| Compound | Case | Theory | Remark | Result |
|---|---|---|---|---|
| organosilicate glass (SiCOH) with CH2 as a quarter of its bridges (modelled as Si32C16O48H32) | reaction Si-C + HCl → Si-Cl + H-C of one molecule with one Si-C bond, at one 1.86 Å bond picked as typical, with the attacked Si bonded to 2 O and 2 C, and the leaving C to 2 H and 2 Si at angles of 107°, 110° and 115° to the bond | transition-state theory on r2SCAN+rVV10 | not checked against measurements; the glass is a bond-switching model; rough, as the saddle's unstable mode wasn't resolved; no tunnelling or back reaction | base-10 logarithm of the ZPE-inclusive rate prefactor in s⁻¹ at 25 °C 12.0; log10 of the rate constant in s⁻¹ from the pre-reaction complex at 400 °C -0.8; log10 of the number of reactions per bond per second at 400 °C when equilibrated with the gas at 1 bar -8.8; base-10 logarithm of the ZPE-inclusive rate prefactor in s⁻¹ at 400 °C 12.3; log10 of the rate constant in s⁻¹ from the pre-reaction complex at 900 °C 4.9; log10 of the number of reactions per bond per second at 900 °C when equilibrated with the gas at 1 bar -2.7 |
| gas-phase DEA reaction CHF2I + e⁻ → CHFI + F⁻ | - | ωB97M-V//ωB97X-D3(BJ) | not checked against measurements | 0 K thermochemical limit for the reaction 1.66 eV |
| a-Si3N4 with 4.3 NH2 sites and 4.3 NH sites per nm² of surface | F atom (bonded to W, and to Si of the surface) of intact adsorbed WF6, coverage = 0.86/nm2 | PBEsol ΔSCF on r2SCAN+rVV10 geometries | its lab check passed, but had no case like this; one small patch, and a learned potential made the glass; the surface is metastable, as it has a lower form; partly dissociated, with a bond stretched by over 18% | F 1s BE (vs. E_vac of the adsorbate-free surface, one-point calibration to experiment) 689.23 eV |
| gaseous IrCp(thf) | name: (cyclopentadienyl)(tetrahydrofuran)iridium | ωB97M-V//ωB97X-D3(BJ) | a ground state's spin is unsure | multiplicity of the most stable spin state 3 |
| monoclinic gallium(III) oxide | copper atom occupying a gallium lattice site, Ga site in a shell of 6 O, mean radius 2.00 Å, charge states 0 and -1 with net moments of 2 μB and 1 μB respectively | DFT-HSE06 | such values missed their lab check | free-to-bound emission linewidth at 0 K (electron capture in charge state 0) 0.56 eV |
| CH3C(CH)CH2* → CH3C(CH)CH* + H* on the Si-terminated (10-11) surface of hexagonal MoSi2 | - | RPBE//rev-vdW-DF2 | - | activation energy (E_a) relative to the adsorbed reactant state 0.83 eV |
| a single Mo adatom on Mo(110) under 3% of biaxial tension | - | r2SCAN+rVV10 | - | minimum adatom–Mo distance in the ground-state adsorption geometry 2.38 Å; perpendicular height over the clean surface's highest atom, in the most favorable site 1.76 Å; net atomic charge from Bader analysis at the most stable site -0.15 e; abs(m_s) of the adatom from Hirshfeld partitioning, lowest-energy adsorption site 0.00 μ_B |
| ZrO2:Er (Pca2₁, 6.25% cation-site substitution, 1.56% of O sites vacant for charge balance) | single-domain (111) epitaxial film at 0% in-plane biaxial strain, single Zr30Er2O63 SQS, 1 ∥ long axis, 3 ∥ polarization defined relative to the fluorite phase | r2SCAN+rVV10 | not checked against measurements | piezoelectric coefficient e33 -1.43 C m⁻²; piezoelectric coefficient e31 -1.21 C m⁻²; piezoelectric coefficient e32 -1.75 C m⁻²; piezoelectric coefficient e15 -0.16 C m⁻²; piezoelectric coefficient e24 0.72 C m⁻² |